Calculated properties

Task: estimate the ωB97M-V//ωB97X-D3(BJ) result for gaseous CoOF (name: fluorooxocobalt) (remark: not checked against measurements; a ground state's spin is unsure; spin-contaminated).
Answer: IE_ad 11.42 eV

Q: What does ωB97M-V//ωB97X-D3(BJ) give for gaseous Ru(CO)3(CNMe) (name: tricarbonyl(methyl isocyanide)ruthenium) (remark: not checked against measurements; far from the other functionals)?
A: The IE_ad is 6.34 eV.

Task: estimate the CCSD(T)//ωB97X-D3(BJ) result for gaseous TeO3 (name: tellurium trioxide) (remark: not checked against measurements; a large triples correction).
Answer: IE_ad 12.10 eV

Q: What does ωB97M-V//ωB97X-D3(BJ) give for gaseous SiHFCl (name: chlorofluorosilyl radical)?
A: The IE_ad is 7.92 eV and the adiabatic electron affinity (EA_a) is 2.16 eV.